HfZr2 in Cmcm, (001) surface, 10.1 Å film / r²SCAN / DOS within ~0.2 eV of E_F 1.349 states/eV per atom
ordered SrMg0.5Zn0.5, (110)-oriented film, approximately 8 Å thick, with Tl on the outermost Mg sites / v2-sregTM (remark: doubtful) / DOS within ~0.2 eV of E_F 1.035 states/eV per atom
Pd8AuSn2 in C2/m, no. 12, (110) face, slab thickness = 7.8 Å / PBEsol / DOS within ~0.2 eV of E_F 0.512 states/eV per atom
PdNiSb in F-43m, no. 216, (110) face, slab thickness = 6.2 Å / r2SCAN+rVV10 / DOS within ~0.2 eV of E_F 0.761 states/eV per atom
Ti2TaFe in P4/mmm, (110) surface, 10.5 Å film / r²SCAN / DOS within ~0.2 eV of E_F 0.843 states/eV per atom
Au8Zn2Sn in C2/m, no. 12, (001) face, slab thickness = 12.8 Å / HSE06 (remark: doubtful) / DOS within ~0.2 eV of E_F 0.208 states/eV per atom
Y4InSe3 in I4/mmm, no. 139, (100) face, slab thickness = 14.5 Å / BEEF-vdW / DOS within ~0.2 eV of E_F 0.324 states/eV per atom
Nb8Pd, (001) film, about 14 Å thick ({110} on the underlying cubic axes) / MS-B86bl / DOS within ~0.2 eV of E_F 1.088 states/eV per atom
Sr2AgGe2 in C2/m, no. 12 / HISS / DOS within ~0.2 eV of E_F 0.320 states/eV per atom
BaSrPtSi, (11-20) film, about 11 Å thick (on the ordered crystal's own axes), with La for the outermost Ba / HISS+SOC / DOS within ~0.2 eV of E_F 0.578 states/eV per atom
TiTa4W5 in P4/mmm, no. 123, (101) face, slab thickness = 9.4 Å / vdW-DF-cx / DOS within ~0.2 eV of E_F 0.845 states/eV per atom
Nb2WMo6 in C2/m, (100) surface, 12.1 Å film / r²SCAN / DOS within ~0.2 eV of E_F 0.637 states/eV per atom
dihafnium silicide (Hf2Si) in I4/mcm, no. 140, (100) face, slab thickness = 13.0 Å / LDA / DOS within ~0.2 eV of E_F 0.664 states/eV per atom
Ag2AlTe3 in Cc, no. 9, (010) face, slab thickness = 6.6 Å / HSE06 / DOS within ~0.2 eV of E_F 0.527 states/eV per atom
VCr5 in Cmmm, no. 65, (100) face, slab thickness = 12.0 Å / HSE06 / DOS within ~0.2 eV of E_F 0.537 states/eV per atom
Sc3P in Pnma, no. 62, (010) face, slab thickness = 12.4 Å / SCAN+rVV10 / DOS within ~0.2 eV of E_F 1.098 states/eV per atom
TaPd2 in I4/mmm, (001) surface, 4.2 Å film / optPBE-vdW / DOS within ~0.2 eV of E_F 1.380 states/eV per atom
CaMnSb2 in P4/nmm, no. 129, (100) face, slab thickness = 10.7 Å / HISS (remark: not the ground state) / DOS within ~0.2 eV of E_F 0.333 states/eV per atom / spin polarisation of the electronic states near the Fermi level -0.95 % / largest on-site spin moment 4.323 μB
VTaNbC3 in I4mm, (110) surface, 6.5 Å film / PBEsol / DOS within ~0.2 eV of E_F 0.523 states/eV per atom
GeSiC in I-4m2, (100) surface, 10.0 Å film / OFR2 / DOS within ~0.2 eV of E_F 0.182 states/eV per atom
AuSn3Sb in P21/c, no. 14, (100) face, slab thickness = 9.6 Å / HSE06 / DOS within ~0.2 eV of E_F 0.388 states/eV per atom
NbRh8 in I4/mmm, no. 139 / PBEsol / DOS within ~0.2 eV of E_F 1.122 states/eV per atom / Hill-averaged shear modulus G_H 158.3 GPa / aggregate Young's modulus Y (VRH) 400.5 GPa / elastic tensor component C11 520.5 GPa / elastic tensor component C12 120.2 GPa / elastic tensor component C13 212.1 GPa
La2YRhPd2Sn3 in Amm2 / r²SCAN / DOS within ~0.2 eV of E_F 0.410 states/eV per atom
CuClI in P-1, no. 2, (100) face, slab thickness = 12.0 Å / r²SCAN / DOS within ~0.2 eV of E_F 0.924 states/eV per atom